DFT results

At the HSE06 on r2SCAN+rVV10 geometries level, tetragonal (P42/nmc) ZrO2 with Ga on 12.5% of the cation sites and Ta on 12.5% of the cation sites (stress-free, one quasi-random Zr24Ga4Ta4O64 cell) (remark: not checked against measurements) shows a top of the occupied states relative to that of the polar Pca2_1 phase, anion-aligned of -0.13 eV and a conduction-band offset relative to the polar Pca21 phase (anion-aligned) of -0.02 eV.

According to r2SCAN + spin-orbit coupling + Boltzmann transport with a constant mean free path, LiYCu2P2 (P-3m1) (r2SCAN-optimized geometry) (remark: the same calculation in r2SCAN missed its lab check) has an ordinary low-field Hall coefficient RH for B ∥ a at 295 K (negative for electrons) of -40.1 ×10⁻¹⁰ m³/C, an initial slope dρ_H/dB of the ordinary Hall resistivity at 295 K for B ∥ c (negative if electron-like) of 26.6 ×10⁻¹⁰ m³/C and an orientationally averaged weak-field ordinary Hall coefficient at 295 K of -17.8 ×10⁻¹⁰ m³/C.

At the B2GP-PLYP-D3(BJ)//ωB97X-D3(BJ) level, the gas-phase dissociative ionization e⁻ + SiMe3(OPh) → SiMe3⁺ + OPh + 2 e⁻ (remark: not checked against measurements; spin-contaminated) shows a thermodynamic threshold energy at 0 K of 10.68 eV.

According to r2SCAN+rVV10, α-cristobalite SiO2(101) with 4.9 single silanols per nm², after adsorbing 1.2 HCl per nm² (1.63 nm² cell) (remark: from a provisional projection) has a baseline mean ICOHP per surviving Si–O back bond, prior to modification, surface Si that goes on to bond 1 added Cl of -8.97 eV and a mean ICOHP per intact Si–O back bond in the modified surface, surface Si carrying 1 added Cl of -8.92 eV.

At the r2SCAN meta-GGA level, an In atom (bonded to 5 O; 3.18 Å from the defect) at an O vacancy holding two H (charge 0; as two H on metals; the missing O was bonded to 2 In and 1 Ga; nearest metals Ga at 1.8 Å, In at 2.3 Å, Zn at 2.8 Å, In at 2.9 Å and Zn at 3.5 Å) in non-crystalline InGaZnO4 formed by cooling at 270 kelvin per picosecond (remark: not checked against measurements; a learned potential made the glass; includes a lasting rearrangement of the glass; with the core hole its sign may differ) shows an In 1s XPS binding energy shift (initial-state approximation) referenced to the mean of all In sites in the defect-free film of -0.18 eV and an initial-state ΔBE(In 1s) vs. the same atom without the defect of -0.08 eV.

According to LAK + Boltzmann transport with a constant mean free path, MgGa2 (P63/mmc) (r2SCAN-optimized geometry) (remark: the same calculation in r2SCAN missed its lab check) has a 295 K Hall concentration (unsigned, from the mean Hall coefficient) of 1.41 ×10²² cm⁻³ and a Hall mobility at 295 K divided by the mean free path in nm of 2.53 cm²/Vs.

At the LC-ωPBE-D3(BJ)/SMD//B3LYP-D4 level, the reaction in which H2SO4 cleaves the B–O bond of the borosilicate glass model fragment B(OH)2-OSi(OH)3 in an aqueous medium (3 additional explicit water molecules, 1 M preassociated etchant, associative pathway) (remark: this method missed its lab check) shows a ΔG of the reactant complex vs. separated reactants (25 °C) of 20.9 kJ mol⁻¹, a ΔG_TS1 vs. isolated reactants (B–O bond making plus 2 H transfers, T = 25 °C) of 58.6 kJ mol⁻¹, a relative free energy ΔG of the adduct IM1 at 25 °C (separated reactants taken as zero) of 30.6 kJ mol⁻¹, a ΔG‡ of TS2 (2 H transfers) measured from the separated reactants at 25 °C of 44.9 kJ mol⁻¹, a G_rel of intermediate 2 (adduct, 25 °C, reference: reactants at infinite separation) of 44.6 kJ mol⁻¹ and a Gibbs free energy of TS3 (B-O bond cleavage) relative to the separated reactants at 25 °C of 61.9 kJ mol⁻¹.

At the HSE06-D3(BJ)//r2SCAN+rVV10 level, tetrakis(dimethylamido)hafnium adsorbed on a full inhibitor layer of acetylacetone (enol) (bound by Hacac + OH* → C5H7O2* + H2O; 3.6 per nm²), less one molecule per cell, on a-Al2O3 (7.2 OH/nm²) (1.11 nm² periodic slab model) (remark: not checked against measurements; one patch of a glass that a learned potential made; the slab has a lower form) shows an energy change on adsorption of the intact molecule (negative if bound) of -0.78 eV.